- BaLaTi2O6 in P4/mmm, tetragonal: PBEsol+DMFT largest lasting moment of a d shell in the paramagnet 0.189 μB, largest instantaneous moment of a d shell 1.258 μB, mass enhancement of the quasiparticles 1.379
- Sc3InO6 in P-3m1: DFT (r2SCAN) hole mass (harmonic mean over directions) 0.882 m_e